Calculated properties

La<sub>9</sub>Ni<sub>2</sub>Sn<sub>3</sub> in P-3m1 / PET-OMat-S (machine-learned potential) / incompressibility 38 GPa
Cu<sub>3</sub>Nb in Pm-3m / GGA-PBEsol / incompressibility 165 GPa